First-principles data

the reaction H2* → 2 H* on Ru(0001) precovered with 2.9 tmm per nm² (1.02 nm² cell, tmm: trimethylenemethane) was studied in harmonic transition-state theory on r2SCAN+rVV10//rev-vdW-DF2 (remark: the same calculation in rev-vdW-DF2 missed its lab check on clean surfaces' barriers; an adsorbed state may be short-lived), where its log10 of the forward rate constant in s⁻¹ (200 °C) equals 13.0, its log10 of the forward rate constant in s⁻¹ (300 °C) equals 13.1 and its log10 of the forward rate constant in s⁻¹ (400 °C) equals 13.1.